formula; method; shortest bond from adsorbate C to surface N [Å]; shortest bond from adsorbate C to surface Ti [Å]; longest C-H bond length within the adsorbate [Å]; longest C-C bond length within the adsorbate [Å]
CH3CCH* on N/Ti-terminated TiN(100); rev-vdW-DF2; 1.44; 2.18; 1.12; 1.49